Calculated properties

crystal, symmetry, system, theory, ²⁷Al quadrupolar coupling constant [MHz], Voronoi atomic spin population ρ [electrons]
wurtzite aluminum nitride, P63mc, "defect pair of hafnium incorporated on the aluminum sublattice and beryllium incorporated on the aluminum sublattice (Hf_Al–Be_Al), charge -1, spin 1/2, about C1 symmetry, nucleus: Al with 4 N at 1.87 to 1.92 Å, 2.97 Å from the atom with the most spin", PBEsol on HSE06 geometries, 2.64, 0.081